DFT results

* LaThPd<sub>2</sub>Si<sub>6</sub> [P4mm], element: Pd: r²SCAN, initial state alone average palladium 3d5/2 XPS binding energy (initial-state estimate) 337.13 eV, range of initial-state Pd 3d5/2 binding energies across sites 0.14 eV